Calculated properties

compound	space group	case	functional	remark	result	experimental value
β-magnesium pyrovanadate	-	-	r²SCAN	-	density 3.28 g/cm³; energy above competing phases 9 meV/atom; cohesive energy 5.74 eV/atom	density = 3.1 g/cm³ (triclinic, observed density)
hexagonal SrNi(0001)	P6₃/mmc, #194	slab: large	RPBE	-	adsorption energy of H by RPBE -0.49 eV; adsorption energy of CO by RPBE -0.41 eV; adsorption energy of H less that of CO by RPBE -0.08 eV	-
orthorhombic Cs₂MgTe₂	Ibam, #72	-	r2SCAN+rVV10	-	volume 44.2 Å³/atom	-
rhombohedral MgWN₂	R3m, #160	-	r2SCAN+rVV10	-	magnetic moment 0.00 μB/atom	-
scheelite-type thorium orthogermanate	-	-	HSE	-	computed band gap 6.13 eV	-
triclinic Mg₂₃GeN₁₆	P1, #1	-	r2SCANh	-	volume 12.2 Å³/atom	-
triclinic LiZn₇V₇O₂₄(SO₄)	P1, #1	-	r2SCANh	-	volume 12.6 Å³/atom	-
Zn2SiO4	I-42d	-	evGW0 from r2SCAN	-	least direct gap by evGW0 6.18 eV	Zn2SiO4 (willemite, R-3): band gap = 5.4 eV
hexagonal ZnZr₂Ti₂N₃	P6₃/mmc, #194	spin-restricted	r²SCAN	-	volume 12.7 Å³/atom	-
cubic Ni₈GaSi₁₅	F4̄3m, #216	-	r²SCAN	-	formation energy -0.36 eV/atom	-
monoclinic Y₁₁PdW₁₂O₄₈	Pm, #6	-	r2SCAN+U	the magnetic order is undecided	largest atomic moment 1.24 μB; magnetisation 0.11 T	-
monoclinic PbIn₁₆Se₇S₁₆	C2, #5	-	HSE	-	volume 31.6 Å³/atom	-
hexagonal CrRh₂	P6₃/mmc, #194	-	r²SCAN	-	shear modulus 116 GPa; Young's modulus 296 GPa	-
tetragonal NaBa₂La₄Ni₂Zn₁₆Si₂	I4/mmm, #139	-	r2SCAN+rVV10	-	volume 21.2 Å³/atom	-
hexagonal Al₈NbMo₃N₁₆H₈	P6₃/mmc, #194	-	r²SCAN	-	density 3.98 g/cm³; energy above competing phases 67 meV/atom; cohesive energy 5.07 eV/atom; states at Fermi level 0.04 per eV per atom	-
alpha-cesium orthomolybdate	Pnma, #62	-	r²SCAN	-	formation energy -2.29 eV/atom	formation enthalpy = -1514.6 kJ/mol (rhombic, 298 K)
monoclinic Pt₃Ag₂Au₄(001)	C2/m, #12	-	r²SCAN	-	adsorption energy of O by r2SCAN 2.37 eV; adsorption energy of OH by r2SCAN 0.95 eV; adsorption energy of O less that of OH by r2SCAN 1.41 eV	-
monoclinic lead pyrotantalate	P2/c, #13	-	r²SCAN	-	formation energy -2.47 eV/atom	-
Al4SnSb2Te	P-42m	(113) surface	r²SCAN	-	surface energy 0.67 J/m2	-
LiGaGeO4	R3	(21-31) surface	r²SCAN	perhaps lowered by a distortion	surface energy 1.37 J/m2	-
triclinic Ag₂BiCuAl₄O₁₂	P1̄, #2	-	r²SCAN	-	shear modulus 118 GPa; Young's modulus 299 GPa	-
tetragonal BeSi₃As₂	I4̄m2, #119	-	r²SCAN	-	magnetic moment 0.00 μB/atom	-
triclinic LiCu₅Mg₃Zn₄Al₄Se₁₆(010)	P1, #1	-	r²SCAN	may be polar	surface energy 0.49 J/m2	-
Y2Zn	Pnma	-	r²SCAN	-	computed band gap 0.00 eV	-